Simulation summary

CsSm(CO$_3$)$_2$ in #15 by r2SCAN (remark: 4f levels left out) → E$_{hull}$ 13 meV/atom, density ρ 4.52 g/cc
MgHgCd$_2$S$_4$ in #121, (001) facet, a half layer of Cd termination above 2 S, from the bulk band edges by HSE06 → electron affinity χ 4.03 eV